At the DFT (PBEsol) level, a neutral Fe self-interstitial in LaFeSi (space group P4/nmm, tetragonal) (cell size N_atoms = 24) shows a DOS within ~0.4 eV of EF of 0.887 states/eV per atom.